Mg₄Cd₂P₂ICl₅ (space group I4/mmm, #139) | GGA-PBE | enthalpy of formation -1.04 eV atom⁻¹
MgZnO₂ (space group R3m, #160), neutral O vacancy (V_O) (next to 3 Mg and 1 Zn), 28-atom host supercell, chemical potentials taken from the elemental phases | GGA-PBEsol | formation energy 5.32 eV
Sr₂MgH₆(10-10) surface (space group P-3m1, #164), 18.7 Å slab | r2SCAN+D4 | IP 3.02 eV
Ga2PSb (space group Pmn21), (110) surface, 10.7 Å film | MS2 | calculated Eg 1.08 eV
Ba₂BiPbO₆ (space group C2/m, #12) | DFT-LDA | calculated Eg 0.00 eV
orthorhombic Ti₃Sn | GGA-PBE | calculated Eg 0.00 eV
HfZr₃CN₃ (space group Amm2, #38) | GGA-PBE (remark: doubtful) | enthalpy of formation -1.60 eV atom⁻¹
In4TeSeS2 (space group P3m1), neutral In-on-S antisite (site 1 of 2), 32-atom cell, from the pure elements | PBE+D4 (remark: doubtful: it includes the strain energy of another functional's geometry) | formation energy 2.71 eV